DFT results

compound  symmetry  system  method  remark  lowest zone-center optical phonon frequency (negative if imaginary) [cm^-1]
YCu4Zn2  I4/mmm  +1.5% biaxial strain in the (001) plane  GGA-PBEsol  -  96.61
Ba2LaRuO6  R-3  -2% uniaxial strain along [11-20]  PET-OMat-S (machine-learned potential)  not the ground state  54.65